HSE06 hybrid DFT run on O interstitial near the amorphous Al2O3/amorphous In3GaZn2O8 interface, located 6.2 Å from interface 2 within a-In3GaZn2O8, at q = +2 bonded to 1 In + 2 O, at q = -2 bonded to 2 In + 1 Zn (remark: one site in one model; a metastable level; the glass itself may hold the carrier; the defect moves or rebonds away from this site; not converged with the cell's size; its depth differs with its charge; this method missed its lab check; includes rebonding) finished: Franck–Condon (vertical) transition level from charge -1 to -2, above E_v of a-In3GaZn2O8 = 2.80 eV, reorganisation energy released in charge state -2 after vertical charge transition from -1 = 1.41 eV, Franck–Condon (vertical) transition level from charge -2 to -1, above E_v of a-In3GaZn2O8 = 0.26 eV, reorganisation energy released in charge state -1 after vertical charge transition from -2 = 1.13 eV, 1D configuration coordinate offset ΔQ, charge states -1/-2 = 5.1 amu^½ Å
HSE06 hybrid DFT run on interstitial In near the interface of amorphous HfO2 on amorphous In3GaZn2O8, 0.7 Å into the amorphous In3GaZn2O8 from interface 1, bonded to 5 O at charge +3, bonded to 1 Hf + 3 O + 1 Zn at charge +1 (remark: one site in one model; one charge is only metastable; the glass itself may hold the carrier; this method missed its lab check; includes rebonding) finished: Franck–Condon (vertical) transition level from charge +2 to +3, above E_v of a-In3GaZn2O8 = 0.59 eV, reorganisation energy released in charge state +3 after vertical charge transition from +2 = 2.22 eV, 1D configuration coordinate offset ΔQ, charge states +3/+2 = 15.5 amu^½ Å